First-principles data

[r²SCAN] Tl2ZnF4 (space group I4/mmm): average electron effective mass = 0.46 m0
[HSE] tetragonal NaBaAgSnSe4 (space group I-4): heat of formation = -1.07 eV/atom
[HSE] cubic Cs2AgIrCl6 (space group Fm-3m): V/N = 27.4 Å^3/atom
[HISS] cubic BaPdP (space group P2_13): mean density of states in a window of roughly ±0.4 eV centred on EF = 0.336 states/eV per atom
[r²SCAN] Sc3In2AlN6 (space group Amm2): heat of formation = -1.20 eV/atom
[HSE] trigonal Nb3Fe7CoAl (space group P3m1), neutral Fe-site vacancy (V_{Fe}) (next to 1 Co and 5 Fe), 36-atom cell, from the pure elements (remark: not the ground state; doubtful: it includes the strain energy of another functional's geometry): E_f = 2.08 eV
[WC] tetragonal ZrTa3C4 (space group I4/mmm), neutral Ta-site vacancy (V_{Ta}) (site 2 of 2), 32-atom cell: mean density of states in a window of roughly ±0.4 eV centred on EF = 0.253 states/eV per atom
[LDA] monoclinic Sc4GeAsTe2 (space group P2/m), As-site Sn (Sn_{As}), 1 in 4: mean density of states in a window of roughly ±0.4 eV centred on EF = 0.336 states/eV per atom
[MACE-MPA-0+D3(BJ) (machine-learned potential)] thortveitite (Sc2Si2O7), Sc-site Se (Se_{Sc}), 1 in 8: substitutional energy = 9.62 eV
[HSEsol+SOC] orthorhombic Ag2SiTe3 (space group Imm2), (010) surface plane, 19.4 Å film: ionisation energy = 4.94 eV
[HSE] orthorhombic YB (space group Cmcm), (100) surface plane, 5.3 Å film: electron work function = 3.70 eV
[MS1] monoclinic In2GaN3 (space group Cc), neutral Li at an interstitial site (Li_{i}), 36-atom cell: computed maximum gap around the Fermi energy = 0.367 eV, computed energy of the lowest unoccupied state relative to the highest occupied state = 0.000 eV
[HISS+SOC] Zr2Pt2AlBi (space group I-42d), (110) surface, 4.5 Å film (remark: doubtful: so small a gap may close between the k-points): computed energy band gap = 0.10 eV
[r2SCAN+rVV10] monoclinic GeSi5 (space group P2_1/m), (010) surface plane, 3.9 Å film, hydrogen-capped: computed smallest direct gap = 2.375 eV
[HISS] RbK2SbBr6 (space group R3), Se substituting for Br (site 2 of 2), 1 in 18: computed maximum gap around the Fermi energy = 2.679 eV, computed energy of the lowest unoccupied state relative to the highest occupied state = 1.115 eV, total magnetic moment per cell = 1 Bohr magnetons, highest spin magnetic moment among all atomic sites = 0.184 Bohr magnetons
[r2SCAN+SOC] orthorhombic Si2CSn (space group Ama2): mean density of states in a window of roughly ±0.4 eV centred on EF = 0.299 states/eV per atom
[PET-MAD-S 1.6 (machine-learned potential)] monoclinic TaMoS3Te (space group P2/m) (remark: doubtful: it includes the strain energy of another functional's geometry): heat of formation = -0.91 eV/atom
[GGA-PBEsol] trigonal InSb (space group P3m1), In-site Mo (Mo_{In}), 1 in 18 (remark: doubtful): substitutional energy = 2.92 eV
[HSEsol] rhombohedral InTeS2 (space group R-3m): mean density of states in a window of roughly ±0.2 eV centred on EF = 0.297 states/eV per atom, Fermi velocity averaged over the Fermi surface = 6.154 10⁵ m/s
[HSE] hexagonal RbZnP (space group P-6m2): V/N = 26.6 Å^3/atom
[PET-OMat-S (machine-learned potential)] tetragonal Ta5Rh4Pt (space group P4/mmm): V/N = 16.0 Å^3/atom
[r²SCAN] tetragonal Sr2YCu3O6 (space group P4/mmm), (101) surface plane, 3.6 Å film: mean nearest-neighbor separation = 1.981 Å, separation of the film's two opposite outermost atomic planes = 2.442 Å, smallest interatomic separation = 1.740 Å
[GGA-PBEsol] cubic CaMnF6 (space group Fm-3m), Ca-site Sb (Sb_{Ca}), 1 in 4: total magnetic moment per cell = 15 Bohr magnetons, highest spin magnetic moment among all atomic sites = 3.603 Bohr magnetons
[LDA] monoclinic BeP2 (space group C2/c), P-site Rh (Rh_{P}) (site 1 of 5), 1 in 16: computed maximum gap around the Fermi energy = 0.661 eV, computed energy of the lowest unoccupied state relative to the highest occupied state = 0.661 eV
[HSE] rhombohedral NiTe (space group R3m), Te-site S (S_{Te}), 1 in 15: mean density of states in a window of roughly ±0.4 eV centred on EF = 0.350 states/eV per atom
[HSE] tetragonal Sc2MoSi2 (space group P4/mbm), (100) surface plane, 10.0 Å film: computed energy band gap = 0.00 eV
[r²SCAN] trigonal In7AlAs3Sb5 (space group P3m1), neutral Sb-site vacancy (V_{Sb}) (site 5 of 5), 48-atom cell: mean radial shift ⟨Δr⟩ of the defect's first neighbours (negative if inward) = -0.592 Å, maximum host-atom displacement = 1.158 Å
[HSE] orthorhombic Sr2MgBi2 (space group Cmc2_1): V/N = 35.9 Å^3/atom
[r²SCAN] rhombohedral CsAcS2 (space group R-3m), (11-20) surface plane, 11.1 Å film: surface energy γ = 0.63 J/m^2
[r²SCAN] monoclinic Sr2GeO4 (space group P2_1/m), (100) surface plane, 10.8 Å film: surface energy γ = 0.69 J/m^2
[rMS-RPBEl] tetragonal ScTiCu4Al2 (space group P4/mmm), Al-site Si (Si_{Al}) (14-fold site), 1 in 8 (remark: doubtful: it includes the strain energy of another functional's geometry): substitutional energy = 0.52 eV
[LDA] orthorhombic AgHS (space group Ama2), (110) surface plane, 8.6 Å film (remark: doubtful: it includes the strain energy of another functional's geometry): surface energy γ = 0.29 J/m^2